HSEsol run on Cr2MnV (I4/mmm), Cd-on-Mn substitution, 1/8 substitution finished: electronic DOS in a window of about ±0.4 eV centered on the Fermi energy = 0.392 states/eV per atom
SCAN+rVV10 run on CuLa2Pd2 (Immm), neutral missing La atom, cell size N_atoms = 40 finished: electronic DOS in a window of about ±0.4 eV centered on the Fermi energy = 0.665 states/eV per atom
rev-vdW-DF2 run on Se4Ti5 (I4/m) finished: electronic DOS in a window of about ±0.4 eV centered on the Fermi energy = 0.788 states/eV per atom
HSE06 run on Y3TiGa12 (P4/mmm), neutral Ti-on-Y antisite (site 1 of 2), 32-atom cell finished: electronic DOS in a window of about ±0.4 eV centered on the Fermi energy = 0.354 states/eV per atom
HSE06 run on As7Ni12Yb2 (P-6), Co-on-Ni substitution (9-fold site), x_Co = 8.33% finished: electronic DOS in a window of about ±0.4 eV centered on the Fermi energy = 0.396 states/eV per atom
PBEsol run on NbRh (Pmma), Au-on-Rh substitution (site 1 of 2), 1/12 substitution finished: electronic DOS in a window of about ±0.4 eV centered on the Fermi energy = 0.845 states/eV per atom
vdW-DF2 run on Co6P4Ti (P-6m2), S-on-P substitution (6-fold site), 1/12 substitution finished: electronic DOS in a window of about ±0.4 eV centered on the Fermi energy = 0.859 states/eV per atom
PBEsol run on S4VW (P-3m1) finished: electronic DOS in a window of about ±0.4 eV centered on the Fermi energy = 0.279 states/eV per atom, spin polarization around the Fermi energy = -18.48 %, max. atomic spin moment ms = 0.851 μB
PBEsol run on Cu5Ti (F-43m) finished: electronic DOS in a window of about ±0.4 eV centered on the Fermi energy = 0.591 states/eV per atom
PBEsol run on Hf2CuZn6 (P-3m1), neutral Zn vacancy, 27-atom cell finished: electronic DOS in a window of about ±0.4 eV centered on the Fermi energy = 0.632 states/eV per atom
HSE06 run on MnAl12 (Im-3), Re substituting for Mn, 1 in 4 finished: electronic DOS in a window of about ±0.4 eV centered on the Fermi energy = 0.222 states/eV per atom
r²SCAN run on Sc4CNSe2 (P2/m), Ti substituting for Sc (next to 2 C and 1 N), 1 in 16 finished: electronic DOS in a window of about ±0.4 eV centered on the Fermi energy = 0.307 states/eV per atom
rMS-RPBEl run on V3Cr4 (R-3) finished: electronic DOS in a window of about ±0.4 eV centered on the Fermi energy = 0.863 states/eV per atom
rev-vdW-DF2 run on Ta3WSTe7 (Cm) (remark: doubtful: the cell's symmetry or starting geometry may have kept it from a lower structure) finished: electronic DOS in a window of about ±0.4 eV centered on the Fermi energy = 0.626 states/eV per atom
LDA run on Al6Rh5Ru (Immm) finished: electronic DOS in a window of about ±0.4 eV centered on the Fermi energy = 0.186 states/eV per atom
r²SCAN run on CuGaMn4Se8 (I-4m2), Ni-on-Mn substitution, 1/8 substitution finished: electronic DOS in a window of about ±0.4 eV centered on the Fermi energy = 0.349 states/eV per atom, spin polarization around the Fermi energy = 93.03 %, total spin magnetic moment of the cell = 28.97 μB, max. atomic spin moment ms = 4.113 μB